- indium nitride InN: r²SCAN+rVV10 ρ 6.92 g/cm3, E$_{coh}$ 3.87 eV atom⁻¹; vs lab value: density = 6.88 g/cm³ (wurtzite, 300 K), cohesive energy = 3.99 eV per atom (wurtzite)
- rubidium samarium fluoride Rb$_{3}$SmF$_{6}$ (space group P2$_{1}$/c): r2SCAN meta-GGA ρ 4.03 g/cm3, E$_{compound}$ − E$_{competing}$ phases 32 meV per atom
- yttrium gallium sulfide YGaS$_{3}$ (space group Cmcm): r²SCAN+rVV10 ρ 3.89 g/cm3, E$_{compound}$ − E$_{competing}$ phases 46 meV per atom, E$_{coh}$ 4.90 eV atom⁻¹
- PtSbI (space group P42/mmc): r²SCAN+rVV10 ρ 8.31 g/cm3, E$_{compound}$ − E$_{competing}$ phases -7 meV per atom, E$_{coh}$ 3.83 eV atom⁻¹, total DOS at the Fermi energy 0.20 per eV per atom
- thallium lead selenide TlPb$_{2}$Se$_{3}$ (space group Immm): r²SCAN+rVV10 ρ 8.35 g/cm3, E$_{compound}$ − E$_{competing}$ phases 27 meV per atom, E$_{coh}$ 3.32 eV atom⁻¹, total DOS at the Fermi energy 0.29 per eV per atom
- Bi2Ga4O9 (space group Pbam): r2SCAN meta-GGA ρ 7.11 g/cm3, E$_{compound}$ − E$_{competing}$ phases -20 meV per atom, E$_{coh}$ 4.57 eV atom⁻¹
- Ti$_{3}$Pd$_{7}$ intermetallic (space group Pmmm): r2SCAN meta-GGA ρ 9.75 g/cm3, E$_{coh}$ 4.88 eV atom⁻¹, total DOS at the Fermi energy 0.377 per eV per atom
- rhodium tungsten selenide RhW$_{7}$Se$_{16}$ (space group Amm2): r²SCAN+rVV10 ρ 8.84 g/cm3, E$_{compound}$ − E$_{competing}$ phases 90 meV per atom, E$_{coh}$ 5.01 eV atom⁻¹, total DOS at the Fermi energy 0.10 per eV per atom
- Ca4AuZn3 (space group Pmm2): r2SCAN meta-GGA ρ 4.43 g/cm3, E$_{compound}$ − E$_{competing}$ phases 20 meV per atom, E$_{coh}$ 2.43 eV atom⁻¹, total DOS at the Fermi energy 0.68 per eV per atom
- Th$_{2}$PI$_{2}$ (space group P$\bar{3}$m1): vdW-DF3-opt2 ρ 7.73 g/cm3, E$_{compound}$ − E$_{competing}$ phases -78 meV per atom, total DOS at the Fermi energy 0.45 per eV per atom
- mitrofanovite Pt$_{3}$Te$_{4}$: r²SCAN+D4 ρ 10.92 g/cm3, E$_{compound}$ − E$_{competing}$ phases -6 meV per atom, total DOS at the Fermi energy 0.29 per eV per atom
- potassium cobalt oxide K$_{2}$CoO$_{2}$ (space group P2$_{1}$/c): r2SCAN meta-GGA ρ 2.99 g/cm3, E$_{compound}$ − E$_{competing}$ phases 18 meV per atom, E$_{coh}$ 3.78 eV atom⁻¹